First-principles data

[r2SCAN+rVV10] a-HfO2 functionalized with OH at 6.7 groups/nm², Br atom (bonded to Hf, and to Hf of the surface) of intact adsorbed HfBr4, surface coverage 0.84 nm⁻² (remark: one small patch, and a learned potential made the glass): length of the Br–Hf bond = 2.66 Å, Br(adsorbate)-Hf(surface) bond distance = 2.97 Å, height along the surface normal, measured from the adsorbate-free slab's topmost heavy atom = -0.4 Å